Computed values

| Crystal | Space group | Theory | Result |
|---|---|---|---|
| Tl2In | P63/mmc | r2SCAN, intrinsic part, bands filled at 300 K | intrinsic spin Hall conductivity calculated with r²SCAN -749 ħ/e S/cm |
| HfIr3Te2 | No. 164 | r2SCAN, intrinsic part, bands filled at 300 K | intrinsic spin Hall conductivity calculated with r²SCAN 661 ħ/e S/cm; SHC for spin along the spin-current direction (r2SCAN) 312 ħ/e S/cm |
| Bi2Sn2Te3 | R-3m | r2SCAN, intrinsic part, bands filled at 300 K | intrinsic spin Hall conductivity calculated with r²SCAN 237 ħ/e S/cm; SHC for spin along the spin-current direction (r2SCAN) 172 ħ/e S/cm |
| TaO | No. 221 | r2SCAN, intrinsic part, bands filled at 300 K | intrinsic spin Hall conductivity calculated with r²SCAN -136 ħ/e S/cm; SHC for spin along the spin-current direction (r2SCAN) 0 ħ/e S/cm |
| L12 ZrIr3 | Pm-3m | r2SCAN, intrinsic part, bands filled at 300 K | intrinsic spin Hall conductivity calculated with r²SCAN -98 ħ/e S/cm; SHC for spin along the spin-current direction (r2SCAN) 0 ħ/e S/cm |
| Pd2Pt8As3Se5 | No. 1 | r2SCAN, intrinsic part, bands filled at 300 K | intrinsic spin Hall conductivity calculated with r²SCAN 267 ħ/e S/cm; SHC for spin along the spin-current direction (r2SCAN) 395 ħ/e S/cm |
| Ta2AuC | No. 194 | r2SCAN, intrinsic part, bands filled at 300 K | intrinsic spin Hall conductivity calculated with r²SCAN -317 ħ/e S/cm; SHC for spin along the spin-current direction (r2SCAN) 120 ħ/e S/cm |
| Pt2Ag | P63/mmc | r2SCAN, intrinsic part, bands filled at 300 K | intrinsic spin Hall conductivity calculated with r²SCAN 1367 ħ/e S/cm; SHC for spin along the spin-current direction (r2SCAN) 312 ħ/e S/cm |
| HfTa23C12 | No. 156 | r2SCAN, intrinsic part, bands filled at 300 K | intrinsic spin Hall conductivity calculated with r²SCAN -1282 ħ/e S/cm; SHC for spin along the spin-current direction (r2SCAN) 74 ħ/e S/cm |
| CaTl2 | No. 194 | r2SCAN, intrinsic part, bands filled at 300 K | intrinsic spin Hall conductivity calculated with r²SCAN 301 ħ/e S/cm; SHC for spin along the spin-current direction (r2SCAN) 213 ħ/e S/cm |
| Pb4Bi3 | No. 148 | r2SCAN, intrinsic part, bands filled at 300 K | intrinsic spin Hall conductivity calculated with r²SCAN 670 ħ/e S/cm; SHC for spin along the spin-current direction (r2SCAN) 249 ħ/e S/cm |
| BiPo3Te2 | No. 164 | r2SCAN, intrinsic part, bands filled at 300 K | intrinsic spin Hall conductivity calculated with r²SCAN 655 ħ/e S/cm; SHC for spin along the spin-current direction (r2SCAN) 103 ħ/e S/cm |
| TiTa3C2 | No. 6 | r2SCAN, intrinsic part, bands filled at 300 K | intrinsic spin Hall conductivity calculated with r²SCAN -739 ħ/e S/cm; SHC for spin along the spin-current direction (r2SCAN) 228 ħ/e S/cm |
| BiSnTe2 | R-3m | r2SCAN, intrinsic part, bands filled at 300 K | intrinsic spin Hall conductivity calculated with r²SCAN 174 ħ/e S/cm; SHC for spin along the spin-current direction (r2SCAN) 32 ħ/e S/cm |
| Ba4Pt11In | No. 166 | r2SCAN, intrinsic part, bands filled at 300 K | intrinsic spin Hall conductivity calculated with r²SCAN 794 ħ/e S/cm; SHC for spin along the spin-current direction (r2SCAN) 1338 ħ/e S/cm |
| TaNb2O3 | No. 123 | r2SCAN, intrinsic part, bands filled at 300 K | intrinsic spin Hall conductivity calculated with r²SCAN -90 ħ/e S/cm; SHC for spin along the spin-current direction (r2SCAN) 13 ħ/e S/cm |
| HfTaC2 | R-3m | r2SCAN, intrinsic part, bands filled at 300 K | intrinsic spin Hall conductivity calculated with r²SCAN -254 ħ/e S/cm; SHC for spin along the spin-current direction (r2SCAN) 41 ħ/e S/cm |
| Bi2Mo3Te3 | No. 11 | r2SCAN, intrinsic part, bands filled at 300 K | intrinsic spin Hall conductivity calculated with r²SCAN 184 ħ/e S/cm; SHC for spin along the spin-current direction (r2SCAN) 121 ħ/e S/cm |
| Ta5Sb2As | I4/mcm | r2SCAN, intrinsic part, bands filled at 300 K | intrinsic spin Hall conductivity calculated with r²SCAN -450 ħ/e S/cm; SHC for spin along the spin-current direction (r2SCAN) 327 ħ/e S/cm |
| Pt4InBi2Te | No. 187 | r2SCAN, intrinsic part, bands filled at 300 K | intrinsic spin Hall conductivity calculated with r²SCAN 423 ħ/e S/cm; SHC for spin along the spin-current direction (r2SCAN) 175 ħ/e S/cm |
| HgPt2Te3 | P-3m1 | r2SCAN, intrinsic part, bands filled at 300 K | intrinsic spin Hall conductivity calculated with r²SCAN 267 ħ/e S/cm; SHC for spin along the spin-current direction (r2SCAN) 16 ħ/e S/cm |
| Pt2Au | No. 194 | r2SCAN, intrinsic part, bands filled at 300 K | intrinsic spin Hall conductivity calculated with r²SCAN 1667 ħ/e S/cm; SHC for spin along the spin-current direction (r2SCAN) 232 ħ/e S/cm |
| Pd7AuGe | No. 44 | r2SCAN, intrinsic part, bands filled at 300 K | intrinsic spin Hall conductivity calculated with r²SCAN 637 ħ/e S/cm; SHC for spin along the spin-current direction (r2SCAN) 349 ħ/e S/cm |
| Pt3Sn2Sb | No. 63 | r2SCAN, intrinsic part, bands filled at 300 K | intrinsic spin Hall conductivity calculated with r²SCAN 254 ħ/e S/cm; SHC for spin along the spin-current direction (r2SCAN) 329 ħ/e S/cm |
| L11 PtCu | - | r2SCAN, intrinsic part, bands filled at 300 K | intrinsic spin Hall conductivity calculated with r²SCAN 835 ħ/e S/cm; SHC for spin along the spin-current direction (r2SCAN) 160 ħ/e S/cm |
| Ta3GaC | No. 63 | r2SCAN, intrinsic part, bands filled at 300 K | intrinsic spin Hall conductivity calculated with r²SCAN -1165 ħ/e S/cm; SHC for spin along the spin-current direction (r2SCAN) 149 ħ/e S/cm |
| TiTa13C7 | No. 143 | r2SCAN, intrinsic part, bands filled at 300 K | intrinsic spin Hall conductivity calculated with r²SCAN -1325 ħ/e S/cm; SHC for spin along the spin-current direction (r2SCAN) 139 ħ/e S/cm |
| NaAu2Tl | No. 51 | r2SCAN, intrinsic part, bands filled at 300 K | intrinsic spin Hall conductivity calculated with r²SCAN 257 ħ/e S/cm; SHC for spin along the spin-current direction (r2SCAN) 395 ħ/e S/cm |
| MgIr2Sn2 | No. 59 | r2SCAN, intrinsic part, bands filled at 300 K | intrinsic spin Hall conductivity calculated with r²SCAN 574 ħ/e S/cm; SHC for spin along the spin-current direction (r2SCAN) 138 ħ/e S/cm |
| ThBiSb | No. 139 | r2SCAN, intrinsic part, bands filled at 300 K | intrinsic spin Hall conductivity calculated with r²SCAN 114 ħ/e S/cm; SHC for spin along the spin-current direction (r2SCAN) 447 ħ/e S/cm |
| Hf6O2N | No. 162 | r2SCAN, intrinsic part, bands filled at 300 K | intrinsic spin Hall conductivity calculated with r²SCAN -466 ħ/e S/cm; SHC for spin along the spin-current direction (r2SCAN) 98 ħ/e S/cm |
| W3Ge2 | No. 139 | r2SCAN, intrinsic part, bands filled at 300 K | intrinsic spin Hall conductivity calculated with r²SCAN -992 ħ/e S/cm; SHC for spin along the spin-current direction (r2SCAN) 177 ħ/e S/cm |